DFT results

r²SCAN run on stannite HgCu2GeS4, +0.75% uniaxial strain along [110] finished: mean transverse strain ε_trans = -0.241 %
PBE+D3(BJ) run on ordered FeSe0.5Te0.5 (#129), +3% uniaxial strain along [110] finished: mean transverse strain ε_trans = -0.780 %
GGA-PBEsol run on GaN, +1% uniaxial strain along [11-20] finished: mean transverse strain ε_trans = -0.247 %
GGA-PBE run on MnMg4O5 (#166), -0.8% uniaxial strain along [0001] finished: mean transverse strain ε_trans = 0.154 %
GGA-PBE run on TiCoNiSi6 (P3m1), -1% uniaxial strain along [11-20] finished: mean transverse strain ε_trans = 0.336 %
r²SCAN run on InS (#140), +0.75% uniaxial strain along [110] finished: mean transverse strain ε_trans = -0.200 %
GGA-PBEsol run on Al6AgAuLa2 (#99), +1% uniaxial strain along [010] finished: mean transverse strain ε_trans = -0.255 %
r²SCAN run on SnCsIBr2 perovskite (#123), +2% uniaxial strain along [110] finished: mean transverse strain ε_trans = -0.609 %
GGA-PBEsol run on GaIn2PAs2 (#156), +3% uniaxial strain along [0001] finished: mean transverse strain ε_trans = -0.637 %
GGA-PBE run on β-Si3N4 (#176), +1% uniaxial strain along [1-100] finished: mean transverse strain ε_trans = -0.265 %
GGA-PBEsol run on NiAs-type MoN (P63/mmc), +0.5% uniaxial strain along [0001] finished: mean transverse strain ε_trans = -0.154 %
GGA-PBEsol run on AlMg (#166), +0.5% uniaxial strain along [1-100] finished: mean transverse strain ε_trans = -0.116 %